Calculated properties

| Formula | Symmetry | System | Theory | Remark | Substitution energy [eV] |
|---|---|---|---|---|---|
| Pb2SnBr2I4 | P3m1 | S_Br (next to 3 Pb), on 1 of 8 sublattice sites | PET-OMat-S+D3(BJ) (machine-learned potential) | - | 1.94 |
| In2BAs3 | P3m1 | Sn_B, biaxially strained by +3% in the ordered crystal's own (0001) plane, 1 out of 4 | RPBE+D3 | doubtful: it includes the strain energy of another functional's geometry | -2.76 |
| SnSi5C6 | Cm | P_C (site 4 of 6), on 1 of 12 sublattice sites | PET-OMat-S+D3(BJ) (machine-learned potential) | - | 1.47 |
| SnSi3C4 | P-43m | Bi substituting for Sn, 1 in 8 | MACE-MPA-0 (machine-learned potential) | - | 2.49 |
| TiMo3Se3Te5 | P3m1 | Bi_Se (site 3 of 3), on 1 of 9 sublattice sites | DFT-LDA | doubtful: it includes the strain energy of another functional's geometry | 1.76 |
| Ga4AlP2As3 | Cm | Sb_As (site 2 of 3), on 1 of 9 sublattice sites | DFT-LDA | - | 0.70 |
| LaYAuCuO4 | P-6m2 | Ag_Cu, on 1 of 6 sublattice sites | GGA-PBEsol | - | 0.57 |
| TaNbN2 | P-6 | P substituting for N (next to 2 Nb and 3 Ta), 1 in 18 | r²SCAN | doubtful: it includes the strain energy of another functional's geometry | 3.96 |